Calculated properties

Crystal	Space group	Method	Remark	E_form [eV per atom]
Zr5ScRu2Pt4	I4mm	SG4	-	-0.8
Au2Mg2Ba	I4/mmm, No. 139	GGA-PBEsol	-	-0.6
La2Co2PbSi	P4mm	MACE-MPA-0 (machine-learned potential)	-	-0.4
PtTa4	R-3m, No. 166	PET-OMat-S (machine-learned potential)	-	-0.2
Mg3ScLuLa	I4/mmm, No. 139	r²SCAN	-	-0.1
Na2CdOTe	P4/mmm	GGA-PBEsol	-	-1.0
Ca5OSe4	I-4m2, No. 119	optB86b-vdW	doubtful: it includes the strain energy of another functional's geometry	-2.0
AlCuMg2	Amm2, No. 38	HSE	-	-0.1
Al2Ga2BP5	R3m, No. 160	PET-OMat-S+D3(BJ) (machine-learned potential)	-	-0.3
Sn2CdMgSb4	I-4, No. 82	r2SCAN+rVV10	doubtful: it includes the strain energy of another functional's geometry	-0.1
Nb6IrSn	Pm-3	OFR2	-	-0.3
YInSc2N4	Cm, No. 8	r²SCAN	-	-1.6
AlAgTi	P63/mmc, No. 194	vdW-DF3-opt1	-	-0.2
AlGa4BSb6	P3m1, No. 156	PET-MAD-S 1.6 (machine-learned potential)	-	-0.1
KZn4Sb3	P4/mmm	MACE-MPA-0 (machine-learned potential)	-	-0.2
stannite Ag2CdGeSe4	I-42m	r²SCAN	-	-0.4